First-principles data

VSn$_3$S$_7$Se [P3m1], (0001) biaxial strain, ε$_∥$ = +2%, ε$_⊥$ = 0 / LDA / net magnetization 0.1 μ_B/atom
InScO$_3$ [R3m] / PBEsol / ΔE$_f$ -2.6 eV atom⁻¹
CuZr [Pm-3m], +3% biaxial strain in the (111) plane / PBE (remark: doubtful) / net magnetization 0.2 μ_B/atom
TaWS$_2$Se$_2$ [C2/m] / MACE-MPA-0 (machine-learned potential) (remark: doubtful: it includes the strain energy of another functional's geometry) / ΔE$_f$ -0.7 eV atom⁻¹
Li$_2$WNi$_3$O$_8$ [P6$_3$mc] / PBE+U / maximum local spin moment 1.510 Bohr magnetons
Ti3NbCo8 [R3m] / PBEsol / a-axis length 4.644 Å / cell length c 22.75 Å / density 8.300 g cm⁻³ / mean NN distance 2.440 Å
Hf$_2$Ta$_3$O$_{10}$ [C2/m] / LAK / theoretical band gap E$_g$ 0.0 eV
Ta$_3$MoO$_8$ [Immm], external pressure of 20 GPa / r²SCAN (remark: doubtful) / volume 11 Å³ per atom
alpha-Ta$_2$C / PBEsol / minimum optical phonon frequency ω$_{min}$ at the Γ point (imaginary modes negative) 129.1 cm-1
WC [P6$_3$mc] / LDA / density of states N(E) averaged over approximately E$_F$ ± 0.2 eV 0.243 states/eV per atom / avg. Fermi velocity v$_F$ 3.473 10⁵ m/s
Zr$_5$Te$_2$Se$_2$ [C2/m], +2% biaxial strain parallel to (100) / PBEsol / theoretical band gap E$_g$ 0.0 eV
KLaHf2O6 [I-42m], -1.5% uniaxial strain along [001] / vdW-DF / theoretical band gap E$_g$ 3.6 eV
Pb$_2$STe [C2/m], +1.5% [001] uniaxial strain / PET-OMat-S (machine-learned potential) / volume 31 Å³ per atom
ZrPtS$_4$ [P2/m], +2% [010] uniaxial strain / PET-OMAD-S+D3(BJ) (machine-learned potential) / E(ε) − E(0) 3.236 meV/atom / uniaxial stress (tension positive) 2.773 GPa
Ba$_2$SrHfTi$_2$O$_9$ [Cmmm], -2% biaxial strain parallel to (001) / MACE-MPA-0 (machine-learned potential) / E(ε) − E(0) 11.72 meV/atom / mean in-plane stress (negative in compression) -7.308 GPa
Sn3GeTe8 [P2/m] / LDA / density of states N(E) averaged over approximately E$_F$ ± 0.4 eV 0.569 states/eV per atom
Ga$_2$AlN$_3$ [P3m1], -1.5% biaxial strain parallel to (0001) / PBEsol / out-of-plane strain normal to (0001) 0.757 %
KNaZn2F6 [Fm-3m] / LAK (remark: doubtful) / directionally averaged hole effective mass (harmonic mean) 1.163 m_e
CaZrPd$_4$P$_4$ [C2/m], +0.5% biaxial strain parallel to (100) / PET-OMat-S (machine-learned potential) / volume 16 Å³ per atom
β-ZrMo$_2$O$_8$, +2% [100] uniaxial strain / SevenNet-0 (machine-learned potential) / E(ε) − E(0) 1.150 meV/atom / uniaxial stress (tension positive) 1.388 GPa
Mg$_3$ZnO$_4$ [P$\bar{4}$3m], -0.5% biaxial strain parallel to (001) / PBE / minimum optical phonon frequency ω$_{min}$ at the Γ point (imaginary modes negative) 177.9 cm-1 / average high-frequency dielectric constant 3.353 / direction-averaged n(0) 1.831 / optical birefringence (extraordinary minus ordinary) 0.000
Ru$_2$Rh$_3$Co$_3$ [P3m1], +2% biaxial strain parallel to (0001) / PET-OMat-S (machine-learned potential) / E(ε) − E(0) 13.73 meV/atom / mean in-plane stress (negative in compression) 8.105 GPa
CdHgSe$_2$ [R3m], in the CdHgS$_2$ lattice / PBEsol / mean NN distance 2.529 Å / mean bond length between the Se site and its 4 nearest neighbours 2.536 Å
Cr$_3$MnTe$_4$ [P2/m] / LDA (remark: doubtful: it includes the strain energy of another functional's geometry) / ΔE$_f$ 0.2 eV atom⁻¹